- Ca<sub>2</sub>CuZn<sub>2</sub>AsP<sub>2</sub> in P6<sub>3</sub>mc, wavelength: 248: HSE06 with independent particles α at 248 nm based on the HSE06 electronic structure 116.18 per μm, ion-clamped IPA dielectric constant computed on HSE06 bands 9.25
- hexagonal manganese(II) telluride, wavelength: 248: HSE06 with independent particles α at 248 nm based on the HSE06 electronic structure 118.57 per μm, ion-clamped IPA dielectric constant computed on HSE06 bands 10.12 [observed: electronic permittivity 11.5 (hexagonal, single crystal, 300 K, unpolarised light, Kramers-Kronig of IR reflectance)]
- Pb5Cu2Se6 in C2/m, wavelength: 248: HSE06 with independent particles α at 248 nm based on the HSE06 electronic structure 125.00 per μm, ion-clamped IPA dielectric constant computed on HSE06 bands 14.10
- thallium bismuth disulfide (TlBiS<sub>2</sub>) in R-3m, wavelength: 248: HSE06 with independent particles α at 248 nm based on the HSE06 electronic structure 149.27 per μm, ion-clamped IPA dielectric constant computed on HSE06 bands 11.37